Calculated properties

| compound | symmetry | case | functional | remark | surface energy σ [J m-2] |
|---|---|---|---|---|---|
| tetragonal ThCo2Sn2 | P4/nmm, No. 129 | (112) surface | r2SCAN | - | 1.23 |
| orthorhombic GdPdZn | Pnma, No. 62 | (210) surface | r2SCAN | - | 1.09 |
| rhombohedral Mg2AlCr3S8 | R-3m, No. 166 | (01-15) surface | r2SCAN | may be polar | 0.86 |
| Zn2Ge2AsP3 | C2 | (001) surface | r2SCAN | - | 0.86 |
| hexagonal Mg3BN3 | P63/mmc, No. 194 | (11-20) surface | r2SCAN | - | 1.20 |
| Sm3Mg2Al | P-3m1 | (01-11) surface | r2SCAN | - | 1.06 |
| cubic Sc11Ru4 | Fm-3m, No. 225 | (311) surface | r2SCAN | - | 1.56 |
| MnCo2Ga4 | R-3m | (0001) surface | r2SCAN | - | 1.57 |
| GdTiO3 | Pnma | (301) surface | r2SCAN | - | 1.47 |
| Ni2TaAl | Fm-3m | (211) surface, no spin | r2SCAN | - | 2.51 |
| Tc2FeAl3 | Pmmm | (103) surface | r2SCAN | - | 1.88 |
| monoclinic Sr2CuIn3 | Cm, No. 8 | (001) surface | r2SCAN | - | 0.53 |
| NdMg2RuO6 | Pc | (001) surface | r2SCAN | may be polar | 1.37 |
| monoclinic PtC8S4F12 | P21/c, No. 14 | (001) surface | r²SCAN+D4 | - | 0.09 |
| hexagonal YCuAl | P-62m, No. 189 | (20-21) surface | r2SCAN | - | 1.44 |
| trigonal CS2O3F2 | P3121, No. 152 | (02-21) surface | r²SCAN+D4 | - | 0.14 |
| L12 MnNi3 | Pm-3m | (111) surface | r2SCAN | - | 2.19 |
| Pt2Si3 | P63/mmc | (10-11) surface | PBEsol | - | 1.35 |
| cubic MgZn3S4 | P-43m, No. 215 | (100) surface | r²SCAN+rVV10 | - | 0.89 |
| tetragonal TaFePd6 | P4/mmm, No. 123 | (101) surface | r2SCAN | - | 2.00 |
| monoclinic CuGe2P3 | Cc, No. 9 | (11-1) surface | r2SCAN | - | 0.91 |
| 2H-MoS2 | P63/mmc, No. 194 | (0001) surface | r²SCAN+rVV10 | - | 0.19 |
| tetragonal YPt2Zn4 | P42/mnm, No. 136 | (211) surface | r2SCAN | - | 1.24 |
| orthorhombic LiCaP | Pnma, No. 62 | (013) surface | r2SCAN | - | 0.94 |